Computed values

According to PBEsol, Ni16 O32 Sb1 Ti7 (space group P-43m, no. 215) has a density of 5.55 g/cm³ and an energy above competing phases of 175 meV/atom.
At the r2SCAN level, Au3 Ga1 Pd6 (space group P21/m, no. 11) shows a density of 13.80 g/cm³, an energy above competing phases of 5 meV/atom, a cohesive energy of 4.02 eV/atom and a states at Fermi level of 0.53 per eV per atom.
According to r2SCAN, CuPdTe4 (space group P2/m) has a density of 7.66 g/cm³, an energy above competing phases of 32 meV/atom, a cohesive energy of 3.01 eV/atom and a states at Fermi level of 0.46 per eV per atom.
According to r2SCAN, La2 N1 (space group R-3m, no. 166) has a density of 6.07 g/cm³, an energy above competing phases of 25 meV/atom, a cohesive energy of 5.23 eV/atom and a states at Fermi level of 0.48 per eV per atom.
At the r²SCAN+rVV10 level, In1 S6 Sc3 (space group Fdd2, no. 43) shows a density of 3.42 g/cm³, an energy above competing phases of 35 meV/atom and a cohesive energy of 5.19 eV/atom.
At the r2SCAN level, Ag16 Cu8 Ir1 P7 Se32 (space group P1, no. 1) shows a density of 5.84 g/cm³, an energy above competing phases of 43 meV/atom and a cohesive energy of 3.11 eV/atom.
According to r²SCAN+rVV10, Na2TlSb4 (space group Pbam) has a density of 5.70 g/cm³, an energy above competing phases of 42 meV/atom, a cohesive energy of 2.47 eV/atom and a states at Fermi level of 0.18 per eV per atom.
According to r²SCAN+rVV10, In3GaSnSb2Te (space group Cm) has a density of 5.59 g/cm³, an energy above competing phases of 22 meV/atom and a cohesive energy of 3.01 eV/atom.
According to r2SCAN, C2 Cr4 Ga1 Os1 (space group Pmmn, no. 59) (no spin) has a density of 9.45 g/cm³, a cohesive energy of 4.92 eV/atom and a states at Fermi level of 0.734 per eV per atom.
At the r²SCAN+rVV10 level, Bi1 Sn1 Te3 (space group P-31m, no. 162) shows a density of 6.50 g/cm³, an energy above competing phases of 46 meV/atom and a cohesive energy of 2.88 eV/atom.
At the PBEsol level, A15 Nb3Pt (space group Pm-3n, no. 223) shows a density of 11.65 g/cm³, an energy above competing phases of -17 meV/atom and a states at Fermi level of 1.30 per eV per atom. As measured, it has a density of 11.5 g/cm³.
At the r²SCAN+rVV10 level, rutile TiO2 (space group P42/mnm) (no spin) shows a density of 4.28 g/cm³ and a cohesive energy of 6.90 eV/atom. In the lab, TiO2 (rutile, P42/mnm) shows a density of 4.2 g/cm³ and a cohesive energy of 6.6 eV per atom.
According to PBEsol, O4 Sn2 Ti1 (space group P42/mbc, no. 135) has a density of 5.46 g/cm³ and an energy above competing phases of 8 meV/atom.
At the r²SCAN+U+rVV10 level, O6 W1 Zr2 (space group C2/m, no. 12) shows a density of 7.07 g/cm³ and an energy above competing phases of 211 meV/atom.
According to r2SCAN, Ba1 Cu1 Sn3 (space group Cmmm, no. 65) has a density of 6.70 g/cm³, an energy above competing phases of 33 meV/atom, a cohesive energy of 3.53 eV/atom and a states at Fermi level of 0.38 per eV per atom.
At the r²SCANh level, O48 Sr24 Ta1 W7 (space group P-1, no. 2) shows a density of 6.31 g/cm³ and an energy above competing phases of 13 meV/atom.